| crystal | symmetry | case | method | remark | result |
|---|---|---|---|---|---|
| β-Si3N4 | P63/m | S on N's site, charge -2, spin 1/2, on the N site with 3 Si at a mean 1.74 Å, about C1 symmetry, nucleus: Si with 3 N at 1.79 to 1.80 Å and 1 S at 2.21 Å, with the most spin | PBEsol on HSE06 geometries | this charge is never the stable one | net spin on the atom (in its Voronoi cell) 0.312 electrons |
| gas-phase dissociative electron attachment e⁻ + AsH2(OtBu) → AsH2 + OtBu⁻ | - | - | CCSD(T)//ωB97X-D3(BJ) | not checked against measurements | thermochemical threshold energy at 0 K 0.98 eV |
| gas-phase reaction SiPh(OMe)3 + HF → SiPhF(OMe)2 + MeOH | - | - | transition-state theory on ωB97M(2)//PBE0-D3(BJ) | not checked against measurements; the barrier from the reactants' complex may be much higher | log10 of the rate per molecule in s⁻¹ under 100 Pa of the co-reactant (200 °C) -4.2; log10 of the rate per molecule in s⁻¹ under 100 Pa of the co-reactant (300 °C) -3.1; log10 of the rate per molecule in s⁻¹ under 100 Pa of the co-reactant (400 °C) -2.4 |
| O diffusion along the coincidence interface of Rh(111) with Ti-terminated TiN(111) | - | matched at 16:13 surface cells, rotated by 13.9°, TiN strained by -0.4% and -0.4% | r²SCAN | this method missed its lab check; an idealized interface | energy of the substitutional O above the most stable state of O there 0.49 eV; energy of the interstitial O above the most stable state of O there 0.00 eV |
| the reaction Ta(NH2)Br3* → TaBr3* + NH2* on N-terminated ε-TaN(10-11) | - | - | harmonic transition-state theory on r²SCAN+rVV10//rev-vdW-DF2 | the same calculation in rev-vdW-DF2 missed its lab check on barriers; an earlier saddle may be higher; further bonds break past the saddle | log10 of the forward rate constant in s⁻¹ (200 °C) 5.8; log10 of the forward rate constant in s⁻¹ (300 °C) 7.1; log10 of the forward rate constant in s⁻¹ (400 °C) 8.0; log10 of the backward rate constant in s⁻¹ (300 °C, per site at unit coverages) 2.3 |
| α-Al2O3 | R-3c | Pd on Al's site | r²SCAN | - | distance from the Pd atom to its nearest neighbour, O (charge -2) 2.07 Å; displacement of the Pd atom from the lattice site (charge -2) 0.29 Å; distance from the Pd atom to its nearest neighbour, O (charge -3) 2.08 Å; displacement of the Pd atom from the lattice site (charge -3) 0.95 Å |
| gaseous NiBr2 | - | - | r²SCAN-D4//PBE0-D3(BJ) | - | energy of the broken-symmetry singlet relative to the triplet 53.8 kJ/mol |
| gas-phase reaction YCp2Et → YCp2 + Et | - | - | a collision-limit estimate on PBE0-D3(BJ) | not checked against measurements | log10 of an upper bound on the high-pressure rate constant in s⁻¹ (200 °C) -9.8; log10 of an upper bound on the high-pressure rate constant in s⁻¹ (300 °C) -4.7; log10 of an upper bound on the high-pressure rate constant in s⁻¹ (400 °C) -1.1 |